DFT results

Calculations on the Zr_Mg^{×} defect (site 1 of 3) in Mg3ZrIr4 (P4/mmm, tetragonal) (32-atom cell, from the pure elements) with OFR2 (remark: doubtful: it includes the strain energy of another functional's geometry) yield a defect formation enthalpy ΔHf of -1.95 eV.
Calculations on the Pd_Cu^{×} defect in Pd6NiCu (C2/m, monoclinic) (32-atom cell, from the pure elements) with DFT-PBEsol yield a defect formation enthalpy ΔHf of 0.20 eV.
Calculations on the Vac_Se^{×} defect (site 1 of 3) in Zn3Se2Te (C222, orthorhombic) (24-atom cell, from the pure elements) with DFT-r2SCAN yield a defect formation enthalpy ΔHf of 3.77 eV.
With DFT (LDA), we obtain for the Vac_Cd^{×} defect in CdSnBi2 (I-42d, tetragonal) (32-atom cell, from the pure elements) (remark: doubtful: it includes the strain energy of another functional's geometry) a defect formation enthalpy ΔHf of 0.79 eV.
With DFT-r2SCAN, we obtain for the Vac_Nb^{×} defect (next to 12 Fe and 4 Nb) in Nb3Fe7CoAl (P3m1, trigonal) (36-atom cell, from the pure elements) (remark: not the ground state) a defect formation enthalpy ΔHf of 3.06 eV.
Calculations on the Vac_Cu^{×} defect in NiAgCu2 (P4/mmm, tetragonal) (32-atom cell, from the pure elements) with MACE-MPA-0 (machine-learned potential) (remark: doubtful: it relaxed to a cell whose proportions differ from the given one's by over 8%) yield a defect formation enthalpy ΔHf of 1.08 eV.
Calculations on the Sn_Ag^{×} defect (next to 10 Ag and 2 Sn) in Ag7Sn (Fm-3m, cubic) (32-atom cell, Sn-rich) with DFT (LDA) (remark: doubtful: it includes the strain energy of another functional's geometry) yield a defect formation enthalpy ΔHf of 0.02 eV.
With DFT-r2SCAN, we obtain for a neutral Ta vacancy in Hf2TiTaN (P4/mmm) (40-atom cell, from the pure elements) a defect formation enthalpy ΔHf of 1.87 eV.
With HSE06+D3(BJ), we obtain for the Te_Sb^{×} defect (site 3 of 3) in Sb3AsTe3 (C2/m, monoclinic) (42-atom cell, from the pure elements) (remark: doubtful: it includes the strain energy of another functional's geometry) a defect formation enthalpy ΔHf of 1.23 eV.
Calculations on the Vac_Zn^{×} defect in CaLa2Zn (P4mm, tetragonal) (32-atom cell, from the pure elements) with DFT-r2SCAN (remark: doubtful) yield a defect formation enthalpy ΔHf of 0.84 eV.
Calculations on the Al_Ti^{×} defect (site 2 of 2) in Ti4GaAlN2 (P-6m2, hexagonal) (32-atom cell, from the pure elements) with DFT (LDA) (remark: doubtful: it includes the strain energy of another functional's geometry) yield a defect formation enthalpy ΔHf of 2.16 eV.
With MACE-MPA-0 (machine-learned potential), we obtain for the Va_Sr^{×} defect (site 1 of 2) in Sr3VN3 (Cmcm, orthorhombic) (28-atom cell, from the pure elements) a defect formation enthalpy ΔHf of 0.79 eV.
With DFT-PBEsol, we obtain for the Vac_Hf^{×} defect (site 2 of 3) in Sc3Hf5N8 (R-3m, rhombohedral) (32-atom cell, from the pure elements) a defect formation enthalpy ΔHf of 3.61 eV.
Calculations on the Vac_Cu^{×} defect (site 1 of 4) in Cu9ZnGa2 (P4/mmm, tetragonal) (48-atom cell, from the pure elements) with DFT-r2SCAN yield a defect formation enthalpy ΔHf of 1.00 eV.
With r2SCAN+rVV10, we obtain for the Vac_Ge^{×} defect (next to 4 Ni, 1 Pd and 4 Rh) in RhPdNi2Ge2 (P4mm, tetragonal) (24-atom cell, from the pure elements) a defect formation enthalpy ΔHf of 3.77 eV.
With DFT-r2SCAN, we obtain for the Vac_Sn^{×} defect in Ag4Sn3Se8 (R-3m, rhombohedral) (30-atom cell, from the pure elements) a defect formation enthalpy ΔHf of 2.29 eV.
Calculations on the Pd_Bi^{×} defect in Mg2PdBi (P4/mmm, tetragonal) (32-atom cell, from the pure elements) with PET-MAD-S 1.6 (machine-learned potential) yield a defect formation enthalpy ΔHf of -1.15 eV.
With DFT (LDA), we obtain for the N_i^{×} defect in La4Si3 (I-43d, cubic) (28-atom cell, La-rich) (remark: doubtful: it includes the strain energy of another functional's geometry) a defect formation enthalpy ΔHf of -1.79 eV.
Calculations on the Mg_i^{×} defect in MgSn2O3 (Pmmn, orthorhombic) (24-atom cell, from the pure elements) with r2SCAN+D3(BJ) yield a defect formation enthalpy ΔHf of -0.47 eV.
Calculations on the Vac_O^{×} defect (site 1 of 3) in Sr3Nb2O7 (I4/mmm, tetragonal) (24-atom cell, from the pure elements) with DFT-HSE06 (remark: doubtful: it includes the strain energy of another functional's geometry) yield a defect formation enthalpy ΔHf of 6.75 eV.
Calculations on the La_Cu^{×} defect (9-fold site) in La3Cu4Zn7 (C2/m, monoclinic) (28-atom cell, from the pure elements) with DFT-r2SCAN yield a defect formation enthalpy ΔHf of 1.01 eV.
Calculations on the P_i^{×} defect in In5AlP6 (C2, monoclinic) (36-atom cell, from the pure elements) with DFT-PBEsol (remark: doubtful: it relaxed to a cell whose proportions differ from the given one's by over 8%) yield a defect formation enthalpy ΔHf of 2.83 eV.
Calculations on the Au_Fe^{×} defect in Sc2FeAu (P4/mmm, tetragonal) (32-atom cell, from the pure elements) with r2SCAN+rVV10 yield a defect formation enthalpy ΔHf of -1.37 eV.
Calculations on the Vac_W^{×} defect (site 1 of 4) in Ta2W9Mo (I4/mmm, tetragonal) (24-atom cell, from the pure elements) with DFT-r2SCAN yield a defect formation enthalpy ΔHf of 3.85 eV.
Calculations on the Vac_Fe^{×} defect in double perovskite Ca2FeSbO6 (40-atom cell, from the pure elements) with DFT-PBEsol (remark: not the ground state) yield a defect formation enthalpy ΔHf of 4.28 eV.
With DFT-PBEsol, we obtain for the Vac_Ga^{×} defect (site 3 of 3) in Sr2Pd3AuGa4 (P-4m2, tetragonal) (30-atom cell, from the pure elements) a defect formation enthalpy ΔHf of 1.46 eV.
Calculations on the Vac_Sc^{×} defect (site 4 of 4) in Sc7AlN8 (Pmmm, orthorhombic) (32-atom cell, from the pure elements) with MACE-MPA-0 (machine-learned potential) yield a defect formation enthalpy ΔHf of 8.03 eV.
With DFT-r2SCAN, we obtain for a neutral Sr interstitial in Cs2SrCdCl6 (Fm-3m) (30-atom cell, from the pure elements) a defect formation enthalpy ΔHf of 2.27 eV.
Calculations on the Sn_Ge^{×} defect (site 7 of 9) in Sn5Ge9Si2 (Cm, monoclinic) (48-atom cell, from the pure elements) with DFT (LDA) yield a defect formation enthalpy ΔHf of 0.01 eV.
With BEEF-vdW, we obtain for the Vac_Nb^{×} defect in Rb2NbSeCl5 (I4mm, tetragonal) (36-atom cell, from the pure elements) (remark: doubtful: it includes the strain energy of another functional's geometry) a defect formation enthalpy ΔHf of 4.94 eV.
With DFT-PBEsol, we obtain for the Ti_i^{×} defect in Rb2LiTiCl6 (P-3m1, trigonal) (30-atom cell, from the pure elements) a defect formation enthalpy ΔHf of 1.43 eV.
With r2SCAN+rVV10, we obtain for the Vac_Rb^{×} defect (site 3 of 3) in Rb3KCu2P2 (Pm, monoclinic) (32-atom cell, from the pure elements) (remark: doubtful: it includes the strain energy of another functional's geometry) a defect formation enthalpy ΔHf of 1.09 eV.